Computed values

r²SCAN+DMFT at 600 K with no U on the anions, paramagnetic run on Ir2LaO6 [P-31m] (remark: as a metal, which may be false) finished: energy of the lowest plasmon by DMFT, for the best-conducting or the mean polarisation = 1.22 eV